First-principles data

compound, space group, case, theory, remark, result
β-Si3N4, P63/m, "nitrogen self-interstitial, charge 0, spin 1/2, about Cs symmetry, nucleus: N with 1 N at 1.31 Å and 2 Si at 1.70 to 1.75 Å, part of the defect, 1.31 Å from the atom with the most spin", PBEsol on HSE06 geometries, -, ¹⁴N isotropic hyperfine coupling constant 6.28 MHz; ¹⁴N anisotropic hyperfine constant b (A∥ = a + 2b) 18.9 MHz; spin-up minus spin-down electron count in the atom's Voronoi cell 0.357 electrons
GaN, -, "nitrogen–gallium divacancy, charge +3, spin 3/2, about Cs symmetry, nucleus: N with 3 Ga at 1.93 to 1.94 Å, with the most spin, mean of 3 alike", PBEsol on HSE06 geometries, a state with opposed spins is lower; the ground state is unsure, ¹⁴N isotropic hyperfine coupling constant 7.76 MHz; ¹⁴N anisotropic hyperfine constant b (A∥ = a + 2b) 10.1 MHz; ¹⁴N quadrupole coupling constant e²qQ/h 2.84 MHz; spin-up minus spin-down electron count in the atom's Voronoi cell 0.693 electrons
orthorhombic Si2N2O, Cmc21, "oxygen divacancy, charge +1, spin 1/2, about Cs symmetry, nucleus: N with 3 Si at 1.69 to 1.78 Å, 1.69 Å from the atom with the most spin, mean of 2 alike", PBEsol on HSE06 geometries, this charge is never the stable one, ¹⁴N isotropic hyperfine coupling constant 11.4 MHz; ¹⁴N anisotropic hyperfine constant b (A∥ = a + 2b) 3.04 MHz; ¹⁴N quadrupole coupling constant e²qQ/h -2.02 MHz; spin-up minus spin-down electron count in the atom's Voronoi cell 0.061 electrons
AlN, -, "hydrogen in an interstitial position neighboring oxygen replacing nitrogen, charge +1, spin 1/2, about Cs symmetry, nucleus: N with 4 Al at 1.87 to 1.90 Å, 2.33 Å from the atom with the most spin, mean of 2 alike", PBEsol on HSE06 geometries, this charge is never the stable one, ¹⁴N isotropic hyperfine coupling constant 7.21 MHz; ¹⁴N anisotropic hyperfine constant b (A∥ = a + 2b) 3.36 MHz; ¹⁴N quadrupole coupling constant e²qQ/h 0.20 MHz; spin-up minus spin-down electron count in the atom's Voronoi cell 0.063 electrons
h-BN, P63/mmc, "vacancy of N next to interstitial H, at the measured lattice, charge -1, spin 1/2, about Cs symmetry, nucleus: N with 3 B at 1.45 to 1.58 Å, 1.58 Å from the atom with the most spin, mean of 2 alike", r2SCAN on HSE06 geometries, in a test radical the isotropic part was over 25% off the all-electron value, ¹⁴N isotropic hyperfine coupling constant -1.68 MHz; ¹⁴N anisotropic hyperfine constant b (A∥ = a + 2b) 0.29 MHz